Simulation summary

| crystal | space group | case | theory | formation energy at the VBM for charge state +1 [eV] | formation energy at the VBM for charge state 0 [eV] | formation energy at the VBM for charge state -1 [eV] |
|---|---|---|---|---|---|---|
| orthorhombic Y2Mo3O12 | Pba2, orthorhombic | F_{O} defect, Wyckoff position 4c at (0.18, 0.37, 0.64), growth conditions giving the defect its lowest formation energy | r²SCAN with HSE06 band edges | -2.06 | 2.10 | 7.61 |
| YAP (YAlO3) | - | H_{i} defect, under the most favorable growth conditions for the defect | r²SCAN with HSE06 band edges | -1.19 | 4.21 | 8.10 |